DFT results

Ir(111) with adsorbed CF4 and no other surface species or termination layer, adsorbed as the whole molecule, 0.98 per square nanometre by r²SCAN+rVV10 → smallest interatomic distance between non-bonded adsorbate F and surface Ir atoms 3.30 angstrom, largest change in C-F bond length on adsorption 0.002 angstrom